| Crystal | Symmetry | Case | Theory | Remark | Volume [Å3/atom] |
|---|---|---|---|---|---|
| MnCo₃Pd | Imm2, no. 44 | -2.4% biaxial strain in the (010) plane | DFT-PBEsol | doubtful | 11.0 |
| Hf2ZrTiSi4 | Pm | -4.5% uniaxial strain along [100] | DFT-r2SCAN | - | 16.2 |